Computed values

According to harmonic transition-state theory on rev-vdW-DF2, the reaction Al(C2H5)2(Cp)* → Al(C2H5)(Cp)* + C2H5* on Al-terminated Ni2Al3(10-11) (remark: this method missed its lab check on barriers; no saddle was found on the path) has a log10 γ at 300 °C, γ = reaction probability per gas-surface collision of 0.0.
At the harmonic transition-state theory on rev-vdW-DF2 level, the dissociation of adsorbed SiH3Cl into adsorbed SiH3 and Cl on CO-precovered Ni/Si-terminated NiSi(111) (8.6 CO/nm²) (1.16 nm² cell) (remark: this method missed its lab check on clean surfaces' barriers; the barrier may be too high, as the path starts above the reactants' lowest state; the surface itself rearranges; the layer rearranges into a higher form than its reference, and a lower one may exist) shows a log10 γ (reaction probability per gas-phase collision with the surface, no blocking by the layer, 300 °C) of -18.6.
At the harmonic transition-state theory on RPBE//rev-vdW-DF2 level, the reaction TiCpCl3* → Ti(cyclo[CCHCHCHCH])Cl3* + H* on Al-terminated γ-TiAl(110) precovered with 5.8 C2H5 per nm² (1.37 nm² cell) (remark: the surface itself rearranges; may include a further rebuilding of the surface; may be too fast, as any rise to the separated fragments isn't counted) shows a log10 γ (reaction probability per gas-phase collision with the surface, no blocking by the layer, 300 °C) of -45.7.
At the harmonic transition-state theory on r²SCAN+rVV10//rev-vdW-DF2 level, the reaction RuCl2(CO)3* → RuCl2(CO)2* + CO* on Ru(0001) precovered with 3.9 CH3 per nm² (1.02 nm² cell) (remark: the same calculation in rev-vdW-DF2 missed its lab check on clean surfaces' barriers; may be too fast, as any rise to the separated fragments isn't counted) shows a log10 γ (reaction probability per gas-phase collision with the surface, no blocking by the layer, 300 °C) of 0.0.
At the harmonic transition-state theory on r²SCAN+rVV10//rev-vdW-DF2 level, the surface reaction MoO2Br2_ads → MoOBr2_ads + O_ads on Mo(321) with 10.8 × 10¹⁴ cm⁻² of preadsorbed H (1.11 nm² cell) (remark: the same calculation in rev-vdW-DF2 missed its lab check on clean surfaces' barriers; may be too fast, as any rise to the separated fragments isn't counted; further bonds break past the saddle) shows a log10 γ (reaction probability per gas-phase collision with the surface, no blocking by the layer, 300 °C) of 0.0.
According to harmonic transition-state theory on RPBE//rev-vdW-DF2, loss of one CH3CH(CH3)O ligand from adsorbed Ti(CH3CH(CH3)O)4 to give adsorbed Ti(CH3CH(CH3)O)3 and adsorbed CH3CH(CH3)O on Si-terminated TiSi2(111) in the C54 structure, carrying 7.7 Cl per nm² (1.82 nm² cell) (remark: the surface itself rearranges; the layer rearranges into a higher form than its reference, and a lower one may exist; may include a further rebuilding of the surface; any barrier to entering the layer is left out; may be too fast, as any rise to the separated fragments isn't counted) has a log10 γ (reaction probability per gas-phase collision with the surface, no blocking by the layer, 300 °C) of -45.4.
According to harmonic transition-state theory on RPBE//rev-vdW-DF2, the reaction Si2H6* → 2 SiH3* on Ni-terminated δ-Ni2Si(100) (axes b < a < c) precovered with 13.4 Si per nm² (1.05 nm² cell) has a log10 γ at 300 °C, γ = reaction probability per gas-surface collision of -15.8.
According to harmonic transition-state theory on RPBE//rev-vdW-DF2, SiH3N(CH3)2* → SiH2N(CH3)2* + H* on Co-precovered, Si-terminated CoSi2(111) (5.4 Co/nm²) (1.12 nm² cell) (remark: no saddle was found on the path; may be too fast, as any rise to the separated fragments isn't counted) has a log10 γ at 300 °C, γ = reaction probability per gas-surface collision of 0.0.
According to harmonic transition-state theory on r²SCAN+rVV10//rev-vdW-DF2, the reaction Al(N(CH3)2)3* → Al(N(CH3)2)2* + N(CH3)2* on Al-terminated θ-CuAl2(001) precovered with 15.9 Al per nm² (1.83 nm² cell) (remark: the same calculation in rev-vdW-DF2 missed its lab check on clean surfaces' barriers; the surface itself rearranges; may be too fast, as any rise to the separated fragments isn't counted) has a log10 γ at 300 °C, γ = reaction probability per gas-surface collision of 0.0.
According to harmonic transition-state theory on rev-vdW-DF2, the reaction Ir(MeCp)(cod)* → Ir(cod)* + (MeCp)* on Ir(211) precovered with 7.7 O per nm² (1.82 nm² cell, cod: 1,5-cyclooctadiene) (remark: this method missed its lab check on clean surfaces' barriers; may be too fast, as any rise to the separated fragments isn't counted) has a log10 γ (reaction probability per gas-phase collision with the surface, no blocking by the layer, 300 °C) of 0.0.
According to harmonic transition-state theory on RPBE//rev-vdW-DF2, NbBr5* → NbBr4* + Br* on Nb-precovered, Si-terminated NbSi2(10-12) (16.9 Nb/nm²) (1.53 nm² cell) (remark: the surface itself rearranges; counts from the reactant's rearranged layer; the layer is metastable; only an estimate, as no saddle converged; may be too fast, as any rise to the separated fragments isn't counted) has a log10 γ at 300 °C, γ = reaction probability per gas-surface collision of 0.0.
According to harmonic transition-state theory on r²SCAN+rVV10//rev-vdW-DF2, the reaction RhCl(CO)2* → RhCl(CO)* + CO* on Rh(211) precovered with 7.5 O per nm² (1.07 nm² cell) (remark: the same calculation in rev-vdW-DF2 missed its lab check on clean surfaces' barriers; the barrier may be too high, as the path starts above the reactants' lowest state; the layer rearranges into a higher form than its reference, and a lower one may exist; the slab's lower magnetic state isn't used; may be too fast, as any rise to the separated fragments isn't counted) has a log10 γ (reaction probability per gas-phase collision with the surface, no blocking by the layer, 300 °C) of 0.0.